First-principles data

Formula	Symmetry	Case	Functional	Remark	Surface energy [J m⁻²]
NaAlGe	P4/nmm	(100) surface, 8.4 Å film	MACE-MPA-0 (machine-learned potential)	-	0.62
(11-20) GeSiC surface	P3m1	8.3-Å-thick slab	DFT-PBEsol	-	1.11
(111) MoCo3 surface	Pm-3m	8.2-Å-thick slab	DFT (r2SCAN)	doubtful: it includes the strain energy of another functional's geometry	2.53
TiMo4	I4/m	(110) surface, 15.0 Å film	PET-OMat-S (machine-learned potential)	-	3.07
(100) FeNi4 surface	C2/m	3.6-Å-thick slab	EAM (force field)	-	1.98
(100) γ-TiCu surface	P4/nmm	6.2-Å-thick slab	EAM (force field)	-	1.69
In2S3	R-3	(11-20) surface, 9.7 Å film	DFT (LDA)	-	0.49
(001) W2Mo surface	I4/mmm	9.4-Å-thick slab	MACE-MPA-0 (machine-learned potential)	-	3.99